DFT results

| Crystal | Case | Method | Remark | Result |
|---|---|---|---|---|
| OH-covered Cu<sub>2</sub>O(100) (5.6 bridging OH per nm²), a model for native Cu oxide | reaction O-H* + HfI4 → O-HfI3* + HI, lateral cell area: 1.43 nm² | r2SCAN+rVV10 | - | H-I distance at the transition state (a bond that the reaction forms) 1.72 Å; Hf-O distance at the transition state (a bond that the reaction forms) 2.01 Å; O-H distance at the transition state (a bond that the reaction breaks) 1.58 Å; lower bound on the transition state's imaginary frequency 306 cm-1 |
| amorphous SiO<sub>2</sub> with 4.1 OH/nm² | reaction O-H* + O-HfI3* → (O)2HfI2* + HI (later ligand exchange; following O-H* + HfI4 → O-HfI3* + HI; the grafted Hf is bonded to one O and one OH of the surface), 1.45 nm² slab cell | r2SCAN+rVV10 | one patch of a glass that a learned potential made | H-I distance at the transition state (a bond that the reaction forms) 1.76 Å; O-H distance at the transition state (a bond that the reaction breaks) 1.42 Å; Hf-I distance at the transition state (a bond that the reaction breaks) 3.19 Å; lower bound on the transition state's imaginary frequency 459 cm-1 |